Within GGA-PBEsol, ordered Cs0.5K0.5SnP (space group P3m1, no. 156) (2/2 SL) is found to have a hole conductivity effective mass (directional harmonic mean) of 0.349 m_e. Within r²SCAN, HfTaCN (space group R3m, no. 160) is found to have a density of states N(E) averaged over approximately EF ± 0.4 eV of 0.286 states/eV per atom. Within LDA, ordered TiMo0.5W0.5Se4 (space group P-6m2, no. 187) (1/1 SL) (remark: doubtful: it includes the strain energy of another functional's geometry) is found to have an E_form of -0.82 eV atom⁻¹. Within PET-OMat-S+D3(BJ) (machine-learned potential), ordered In0.5Al0.25Ga0.25S0.25Se0.75 (space group P3m1, no. 156) (1/1 SL) is found to have an atomic volume of 26.0 Å3/atom. ordered Zn0.5Cd0.5S (space group Pmmn, no. 59) (2/2 SL) was studied in r²SCAN, where its density ρ equals 5.486 g/cc, its mean nearest-neighbour distance equals 2.551 Å, its lattice constant a equals 3.686 Å, its cell parameter along the b axis equals 5.316 Å, its unit cell dimension c equals 7.474 Å and its average distance between Cd and its 6 nearest neighbours equals 2.703 Å. Within PET-OMat-S (machine-learned potential), VWGe2Si2 (space group Cmmm) is found to have an atomic volume of 14.2 Å3/atom. CoPtGeSi (space group P4mm, no. 99) was studied in GGA-PBE (remark: doubtful: it includes the strain energy of another functional's geometry), where its E_form equals -0.28 eV atom⁻¹. Within MACE-MPA-0+D3(BJ) (machine-learned potential), indium aluminum oxide (InAlO3) (space group P6_3/mmc, no. 194) is found to have an atomic volume of 11.0 Å3/atom. Within HSEsol, an atomically thin sheet of zirconium disulfide (ZrS2) is found to have a calculated direct gap Eg,dir of 2.541 eV. Within GGA-PBEsol, the Ni-Co compound Ni4Co (space group I4/m, no. 87) is found to have a magnetic moment per atom of 0.82 μB/atom. Within MACE-MPA-0 (machine-learned potential), Ta2CN (space group Pmm2, no. 25) is found to have an atomic volume of 11.2 Å3/atom. Within r²SCAN, ordered Cd0.5Zn0.5Se0.5S0.5 (space group Pmm2, no. 25) (3/3 SL) is found to have a hole conductivity effective mass (directional harmonic mean) of 0.340 m_e. Within PBE+D3(BJ), a sheet of WSeTe is found to have a lattice constant a of 3.390 Å, a mean nearest-neighbour distance of 2.604 Å and a vertical distance between the top and bottom atoms of 3.513 Å. Within GGA-PBE, a sheet of WSSe (two layers, parallel, Se over a hollow) (remark: doubtful) is found to have a conduction band minimum below the vacuum level of 4.55 eV. HfZrCN (space group Pm, no. 6) (2/2 SL) was studied in r²SCAN+rVV10, where its calculated VBM–CBM gap equals 0.00 eV. Within GGA-PBE, the Co-Ni-Cu compound CoNiCu (space group P3m1, no. 156) is found to have an atomic volume of 11.2 Å3/atom. Within r²SCAN, Zr2MoWN4 (space group P-6m2) (1 + 1 superlattice) is found to have a density of states N(E) averaged over approximately EF ± 0.4 eV of 0.391 states/eV per atom. Within GGA-PBEsol, Li2TaNbO6 (space group R3) (1 + 1 superlattice) is found to have a hole conductivity effective mass (directional harmonic mean) of 2.056 m_e. Within PBEsol+D3(BJ), an atomically thin sheet of calcium chloride (CaCl2) (double layer, interlayer rotation 180°, Cl–Cl eclipsed across the interface) is found to have a binding energy per unit area between the two layers of 0.168 J/m^2. AlGaN2 (space group P-4m2) (2 + 2 superlattice) was studied in GGA-PBEsol, where its hole conductivity effective mass (directional harmonic mean) equals 0.530 m_e. Within PET-OMat-S (machine-learned potential), strontium subnitride (Sr2N) (space group R-3m, no. 166) is found to have an E_form of -0.58 eV atom⁻¹. ordered Rb0.25Na0.25Li0.5Se (space group P-6m2, no. 187) (3/3 SL) was studied in GGA-PBEsol, where its me* equals 0.49 m_e. CuAlO2 (space group P3m1) was studied in GGA-PBE, where its E_form equals -1.60 eV atom⁻¹. Within LDA, a sheet of ScBiSe2Te is found to have a calculated VBM–CBM gap of 0.68 eV. Within rev-vdW-DF2, 6R-tantalum disulfide is found to have a density of states N(E) averaged over approximately EF ± 0.4 eV of 0.512 states/eV per atom. Within PET-MAD-S 1.6 (machine-learned potential), ordered HfW0.5Mo0.5Si2 (space group Pmm2, no. 25) is found to have a shear modulus (VRH average) of 75.83 GPa, a VRH Young's modulus of 197.0 GPa, an ω_max(Γ) of the simulation cell of 404.7 cm-1, a Hill-averaged Poisson ratio of 0.299, a polycrystalline longitudinal elastic wave velocity vl of 5.259 km/s and a polycrystalline transverse sound velocity of 2.818 km/s. magnesium rubidium silver fluoride (Mg2RbAgF6) (space group P4/mmm, no. 123) (1/1 SL) was studied in GGA-PBEsol, where its calculated VBM–CBM gap equals 3.03 eV. Ba2SnPbAs2I2 (space group Pmm2) (2 + 2 superlattice) was studied in GGA-PBE, where its atomic volume equals 51.1 Å3/atom. WVS2Te2 (space group P3m1, no. 156) was studied in LDA, where its E_form equals -0.59 eV atom⁻¹. NbGa3 (space group I4/mmm) was studied in GGA-PBE, where its calculated VBM–CBM gap equals 0.00 eV. ordered Sn0.5Ge0.5SSe (space group P3m1, no. 156) (1/1 SL) was studied in PBE+D3(BJ), where its shear modulus (VRH average) equals 20.12 GPa, its VRH Young's modulus equals 50.94 GPa, its C11 equals 113.3 GPa, its C12 equals 37.69 GPa, its C13 equals 17.54 GPa and its C33 equals 30.02 GPa. Within LDA, an atomically thin sheet of tungsten disulfide (WS2) is found to have a calculated direct gap Eg,dir of 1.997 eV.